Computed values

vdW-DF3-opt1 gives Nb2SSeTe2 (P3m1) (P3m1 order with 31% unlike pairs) (remark: doubtful: it includes the strain energy of another functional's geometry) an energy per atom referenced to the P3m1-ordered phase with 8% unlike pairs of 0.979 meV atom⁻¹.